First-principles data

| compound | space group | case | method | result |
|---|---|---|---|---|
| orthorhombic LiGe2Te3 | #62 | - | Boltzmann equation in r²SCAN+rVV10 | mean phonon Γ/ω (r2SCAN+vdW, 300 K) 15.3 % |
| monoclinic AgLa4Te3 | #13 | - | Boltzmann equation in r²SCAN+rVV10 | mean phonon Γ/ω (r2SCAN+vdW, 300 K) 0.8 % |
| orthorhombic CdHg2Se3 | #44 | temperature: 300 | Boltzmann equation in r²SCAN+rVV10 | mean phonon Γ/ω (r2SCAN+vdW, 300 K) 10.1 % |
| trigonal Ga2ZnS4 | #164 | - | Boltzmann equation in r²SCAN+rVV10 | mean phonon Γ/ω (r2SCAN+vdW, 300 K) 9.9 % |
| Gd2SnI2 | R-3m | temperature: 300 | Boltzmann equation in r²SCAN+rVV10 | mean phonon Γ/ω (r2SCAN+vdW, 300 K) 0.8 %; relative coherence contribution to the lattice thermal conductivity at 300 K (BTE, r2SCAN) 1.52 % |
| tetragonal ordered Hg0.5Zn0.5SnAs2 | #82 | - | Boltzmann equation in r²SCAN+rVV10 | mean phonon Γ/ω (r2SCAN+vdW, 300 K) 1.4 % |
| tetragonal Cu2AgAsTe4 | #82 | temperature: 300 | Boltzmann equation in r²SCAN+rVV10 | mean phonon Γ/ω (r2SCAN+vdW, 300 K) 2.5 % |
| triclinic AgGe2Te3 | #2 | temperature: 300 | Boltzmann equation in r²SCAN+rVV10 | mean phonon Γ/ω (r2SCAN+vdW, 300 K) 19.8 % |
| trigonal In2CdSe4 | #164 | - | Boltzmann equation in r²SCAN+rVV10 | mean phonon Γ/ω (r2SCAN+vdW, 300 K) 9.9 % |
| monoclinic Sb4O5I2 | #14 | - | Boltzmann equation in r²SCAN+D4 | mean phonon Γ/ω (r2SCAN+vdW, 300 K) 27.8 % |
| orthorhombic CuGeAsTe | #24 | temperature: 300 | Boltzmann equation in r²SCAN+rVV10 | mean phonon Γ/ω (r2SCAN+vdW, 300 K) 1.1 %; relative coherence contribution to the lattice thermal conductivity at 300 K (BTE, r2SCAN) 1.00 % |
| monoclinic GaAg2Te3 | #9 | - | Boltzmann equation in r²SCAN+rVV10 | mean phonon Γ/ω (r2SCAN+vdW, 300 K) 3.3 % |
| monoclinic Sb2OSeS | #12 | - | Boltzmann equation in r²SCAN+rVV10 | mean phonon Γ/ω (r2SCAN+vdW, 300 K) 9.6 % |
| trigonal Mo2CeO8 | #164 | - | Boltzmann equation in r²SCAN+D4 | mean phonon Γ/ω (r2SCAN+vdW, 300 K) 8.3 % |
| Ca3Bi2Te6 | R-3m | - | Boltzmann equation in r²SCAN+rVV10 | mean phonon Γ/ω (r2SCAN+vdW, 300 K) 1.5 %; r2SCAN BTE lattice thermal conductivity at 300 K, averaged over x, y and z 1.95 W/(m·K) |
| monoclinic Si2Te | #13 | temperature: 300 | Boltzmann equation in r²SCAN+rVV10 | mean phonon Γ/ω (r2SCAN+vdW, 300 K) 0.9 %; relative coherence contribution to the lattice thermal conductivity at 300 K (BTE, r2SCAN) 0.60 % |
| Tl2Hg3Te4 | C2/c | - | Boltzmann equation in r²SCAN+rVV10 | mean phonon Γ/ω (r2SCAN+vdW, 300 K) 8.8 % |